DFT results

Task: estimate the ωB97M-V/SMD//B3LYP-D4 with no outer waters result for the Sn(C$_{3}$H$_{2}$O$_{4}$)(OH)$_{4}$²⁻ ion in water solution (octahedral, singlet, ligand bound by 2 carboxyl O; ligand, in any protonation state: malonate).
Answer: lowest Wiberg bond order from Sn to the ligand's carboxyl O 0.36, highest Wiberg bond order from Sn to the ligand's carboxyl O 0.37, lowest Wiberg bond order from Sn to hydroxide 0.54 and highest Wiberg bond order from Sn to hydroxide 0.55